Calculated properties

Crystal & Space group & System & Method & Remark & ⟨v$_{F}$⟩ [×10⁵ m/s] \\
\hline
LaPtIn & P-62m & r2SCAN structure & r²SCAN + spin-orbit coupling & - & 3.84 \\
Ni2Ge & Pnma & r2SCAN structure, axes b < a < c & LAK & - & 4.36 \\
YGe3 & Cmcm & r2SCAN structure, axes c < a < b & HSE06 & - & 10.0 \\
Hg2 Sr1 & Imma & r2SCAN-relaxed structure, a < b < c & HSE06 & - & 7.56 \\
Bi3 Ni1 & Pnma & r2SCAN-optimized geometry with lattice parameters b < a < c & r2SCAN & without dispersion, so weakly bound layers or chains may lie too far apart & 4.75 \\
Lu1 Zn2 & Imma & r2SCAN-relaxed structure, a < b < c & HSE06 & - & 7.26 \\
La2Zn5Pb & Cmcm & r2SCAN structure, axes a < c < b & LAK & - & 4.33 \\
Nb4 Ni1 Si1 & P4/mcc & r²SCAN geometry & HSE06 & - & 2.73 \\
RbC8 & Fddd & r2SCAN structure, axes a < b < c & r2SCAN & - & 7.10 \\
La3 Pt4 Zn4 & Immm & r2SCAN-relaxed structure, a < b < c & PBEsol & - & 4.71 \\
Ca2 Cu1 & Pnma & r2SCAN-optimized geometry with lattice parameters b < a < c & LAK & without dispersion, so weakly bound layers or chains may lie too far apart & 5.08 \\
Ge1 Pd1 Sc1 & P$\bar{6}$2m & r²SCAN geometry & r²SCAN + spin-orbit coupling & - & 4.13 \\
Cu4 Si4 Y3 & Immm & r2SCAN-relaxed structure, a < b < c & r²SCAN + spin-orbit coupling & - & 6.05 \\
As1 Pd5 Tl1 & P4/mmm & r²SCAN geometry & PBEsol & - & 6.77 \\
Al2 Pt3 Sr1 & P6/mmm & r²SCAN geometry & HSE06 & - & 11.7 \\
Ba1 Ge1 Zn1 & P6$_{3}$/mmc & r²SCAN geometry & HSE06 & - & 5.18 \\
Sr1 Tl2 & P6$_{3}$/mmc & r²SCAN geometry & r2SCAN & - & 6.58 \\
In2 Li1 Pt1 & Fm$\bar{3}$m & r²SCAN geometry & LAK & - & 13.2 \\
HfSiTe (hafnium silicon telluride) & P4/nmm & r²SCAN geometry & LAK & without dispersion, so weakly bound layers or chains may lie too far apart & 8.18 \\
Br5 C2 La4 & Immm & r2SCAN-relaxed structure, a < b < c & PBEsol & without dispersion, so weakly bound layers or chains may lie too far apart & 4.13 \\
CrB-type scandium monosilicide & Cmcm & r²SCAN meta-GGA geometry, axes labelled b, a, c from longest to shortest & PBEsol & - & 4.51 \\
CrB4 & Pnnm & r2SCAN structure, axes c < a < b & PBEsol & - & 4.41 \\
LaPd2Si2 & I4/mmm & r2SCAN structure & LAK & - & 6.99 \\
fcc Ca & Fm-3m & r2SCAN structure & r2SCAN & - & 5.63 \\
YCuAs2 & P4/nmm & r2SCAN structure & HSE06 & - & 13.5 \\
TiP2 & Pnma & r2SCAN structure, axes b < a < c & r2SCAN & - & 4.08 \\
Ca4 In2 N1 & I4$_{1}$/amd & r²SCAN geometry & PBEsol & - & 4.42 \\
Al4 Pt13 Y6 & Im$\bar{3}$m & r²SCAN geometry & PBEsol & - & 4.64 \\
YNi2 & Fd-3m & r2SCAN structure & r²SCAN + spin-orbit coupling & - & 3.97 \\
monoclinic RhBi$_{2}$ & - & r2SCAN-optimized geometry with lattice parameters b < a < c & LAK & - & 5.27 \\
Ag1 Pb1 Y1 & P$\bar{6}$2m & r²SCAN geometry & LAK & - & 3.80 \\
Ca5 Pb3 & P6$_{3}$/mcm & r²SCAN geometry & LAK & - & 2.68 \\